First-principles data

GGA-PBEsol run on YScO3 (Pnma), (001) surface, 5.4 Å film finished: ionisation energy = 5.83 eV